When a Zn atom (bonded to 6 O; to 5 O without the defect; 3.24 Å from the defect) at an O vacancy (charge 0; the missing O was bonded to 1 In, 1 Ga and 2 Zn; nearest metals Ga at 1.7 Å, Zn at 1.8 Å, Zn at 2.3 Å, In at 2.4 Å and Zn at 3.2 Å) in amorphous InGaZnO4 is calculated with r2SCAN (remark: not checked against measurements; a learned potential made the glass; with the core hole its sign may differ), the initial-state Zn 1s binding-energy shift (relative to its element's mean in the defect-free film) is -0.93 eV and the initial-state Zn 1s binding-energy shift (relative to the same atom without the defect) is -0.39 eV.